Computed values

| Crystal | Case | Functional | Remark | Harmonic frequency [1/cm] | Anharmonic wavenumber estimated from a Morse potential [1/cm] | ω_harm (D in place of H) [1/cm] |
|---|---|---|---|---|---|---|
| α-cristobalite SiO2(101) slab bearing 4.9 single silanols (≡Si-OH) per square nanometer of surface | band of the O-H stretch of OH bonded to Si (one mode per cell) at the reacting site after the step O-HfCl3* + HCOOH → O-HfCl2(O2CH)* + HCl (earlier: HfCl4 binds at O-H and loses Cl as HCl), in-plane cell area of 1.6 nm² | r²SCAN+rVV10 | such values missed their lab check in r2SCAN+rVV10; the product may have lower forms | 3822 | 3635 | 2783 |